Simulation summary

Within rev-vdW-DF2, the band of the rock of CH3 bonded to O (6 modes per cell) at the reacting site after the step O-H* + Si(nPr)(OMe)3 → O-Si(OMe)3* + C3H8 on amorphous SiO2 surface with 4.1 OH groups per nm² (lateral cell size 1.5 nm²) (remark: not checked against measurements; one small patch, and a learned potential made the glass; the product may have lower forms) is found to have an absolute IR intensity A per cell (E-field perpendicular to the surface) of 19 km/mol.